Crystal; Space group; System; Method; Result
C10H9NO2; P2_1; -; HSE06+D3(BJ); calculated band gap 3.88 eV
Cd4Hg3Se3Te4; R3m; -; PET-OMAD-S (machine-learned potential); "shear modulus (Hill average) 12.88 GPa; Young's modulus (Hill average) 35.26 GPa; elastic constant C11 66.87 GPa; elastic constant C12 36.11 GPa; elastic constant C13 31.39 GPa; elastic constant C33 70.68 GPa"
LiScPb2O6; P-31m; -; MACE-MPA-0 (machine-learned potential); "shear modulus (Hill average) 60.13 GPa; Young's modulus (Hill average) 155.2 GPa; elastic constant C11 227.3 GPa; elastic constant C12 105.0 GPa; elastic constant C13 67.21 GPa; elastic constant C33 189.8 GPa"
In3GaP3As; Amm2; -; HSE06; calculated smallest direct gap 0.962 eV
PtAg6; I4/mmm; keeping the NiAg6 lattice; PBEsol; density of states within about 0.2 eV of the Fermi level 0.310 states/eV per atom
NbRu2Mg; Fm-3m; -; PET-OMat-S (machine-learned potential); energy of formation -0.23 eV per atom
Cu2Au3Sn; Cmmm; -; HSE12s; calculated band gap 0.00 eV
Ti3B2O; C2/m; -; r2SCAN; energy of formation -1.35 eV per atom
Mg3Be2Se4Te; Imm2; -; PBEsol; energy of formation -0.89 eV per atom
GeSc2S4; Cccm; -; HSEsol; calculated band gap 1.56 eV
Ti4Ir2Si3Ge; Imma; -; HSE12+SOC; density of states within about 0.4 eV of the Fermi level 0.265 states/eV per atom
PbHgS2; P3m1; keeping the SnHgS2 lattice; r2SCAN; "density of states within about 0.2 eV of the Fermi level 0.120 states/eV per atom; elastic constant C11 76.30 GPa; elastic constant C12 32.53 GPa; elastic constant C13 4.21 GPa; elastic constant C33 8.40 GPa; elastic constant C44 -5.97 GPa"